Simulation summary

With PBE, we obtain for the NiAs-type PdSb (10-10) surface (3.6-Å-thick slab) a specific surface energy of 0.6 J/m2.
With rSCAN, we obtain for the WMo3 (0001) surface (space group R-3m) (3.6-Å-thick slab) (remark: doubtful: it includes the strain energy of another functional's geometry) a specific surface energy of 3.3 J/m2.